Calculated properties

Calculations on tantalum atoms randomly occupying hafnium lattice sites in hafnium nitride (Fm-3m, #225) (c = 2.9/100 per lattice site, or 6% relative to Hf sites only) with GGA-PBEsol yield a typical dNN(Ta–Ta) of 4.79 angstrom, a typical separation of Ta from its nearest Hf neighbour of 3.13 angstrom, a typical separation of Ta from its nearest N neighbour of 2.24 angstrom, a typical dNN(Hf–Hf) of 3.15 angstrom, a typical separation of Hf from its nearest N neighbour of 2.23 angstrom and a typical dNN(N–N) of 3.15 angstrom.